CoNPdSr₂ in P4/mmm / r²SCAN / avg. Bader charge (Sr): 1.36 e / avg. Bader charge (Co): 0.17 e / avg. Bader charge (Pd): -1.33 e / avg. Bader charge (N): -1.56 e
C₇H₈BrNO in P1̄ / r2SCAN+rVV10 / conduction-band effective mass: 3.40 m₀
CuPSe₂Y₄ in P2/m / r²SCAN / bare conduction-electron plasma energy Ep: 2.63 eV / lowest of the three principal unscreened plasma energies: 2.20 eV / lowest plasmon excitation energy: 15.85 eV / solar absorptance αs (opaque): 57 % / visible light transmittance of a 10 nm film: 59 % / spectral extent of optical hyperbolicity: 0.00 eV
C₄H₂OS₄ in P2₁/c / r2SCAN+rVV10 / valence-band separation Ev1 − Ev2: 0.00 eV